GaP, using the GaAs cell parameters by PBE+D3(BJ) → arithmetic mean of the Voigt and Reuss shear moduli 45.41 GPa, Young's modulus E in the Hill approximation 101.4 GPa, c11 90.39 GPa, c12 20.99 GPa, c44 54.37 GPa; vs expt.: unstrained GaP (F-43m): Young's modulus 140 GPa, C11 141.2 GPa (single crystal, 300 K), C44 71.43 GPa; unstrained GaP (cubic, F-43m): C12 62.5 GPa (single crystal); unstrained GaP (zincblende, F-43m): shear modulus 58 GPa (isotropic polycrystal average)
tetragonal GeSi9 (I-4m2, #119) by DFT (PBE) → arithmetic mean of the Voigt and Reuss shear moduli 61.09 GPa, Young's modulus E in the Hill approximation 148.1 GPa, c11 174.9 GPa, c12 28.50 GPa, c13 54.52 GPa